Simulation summary

1. Zr2PtPdCu2In2 (P-4m2), neutral In vacancy, 32-atom cell, chemical potentials of the pure elements: LDA (remark: doubtful: it includes the strain energy of another functional's geometry) defect formation energy 1.74 eV
2. SrRh6SiAs3 (P-6m2), neutral Rh vacancy (12-fold site), 33-atom cell, from the pure elements: PET-OMat-S (machine-learned potential) defect formation energy 1.40 eV
3. Sn3PtS5Te3 (Cm), neutral interstitial O, 24-atom cell, chemical potentials of the pure elements: PBEsol (remark: doubtful: it includes the strain energy of another functional's geometry) defect formation energy -1.16 eV
4. Ba2BiNbO6 (R3), neutral Ba vacancy (site 1 of 2), 30-atom cell, chemical potentials of the pure elements: PBEsol defect formation energy 6.26 eV
5. TaSn2Pt2Se10 (P-3m1), neutral antisite Sn on the Pt sublattice, 45-atom cell, chemical potentials of the pure elements: rev-vdW-DF2 (remark: doubtful: it includes the strain energy of another functional's geometry) defect formation energy -0.09 eV
6. ZrTa2C3 (C2/c), neutral Ta-on-Zr antisite, 36-atom cell, from the pure elements: HSE06 (remark: doubtful: it includes the strain energy of another functional's geometry) defect formation energy 0.79 eV
7. TiTaMoRu (F-43m), neutral Ru-on-Ti antisite, 32-atom cell, from the pure elements: MACE-MPA-0 (machine-learned potential) defect formation energy 1.84 eV
8. Sr2NiCuAs2 (P-6m2), neutral C interstitial, 24-atom cell, from the pure elements: PBEsol (remark: doubtful) defect formation energy 2.63 eV
9. MgCdZnO3 (P6_3mc), neutral antisite Zn on the Mg sublattice, 48-atom cell, chemical potentials of the pure elements: MACE-MPA-0 (machine-learned potential) defect formation energy 2.34 eV
10. Ag4Al3 (R3), neutral antisite Al on the Ag sublattice (site 1 of 2), Ag-rich limit, 28-atom supercell: r2SCAN+rVV10 (remark: doubtful: it includes the strain energy of another functional's geometry) defect formation energy 0.28 eV
11. MnBiS2Br (C2/m), neutral S vacancy (4-fold site), 30-atom cell, chemical potentials of the pure elements: PET-OMat-S (machine-learned potential) (remark: not the ground state) defect formation energy 1.92 eV
12. Sc2HfPt9 (P4/mmm), neutral Sc vacancy, 24-atom cell, chemical potentials of the pure elements: r2SCAN defect formation energy 5.58 eV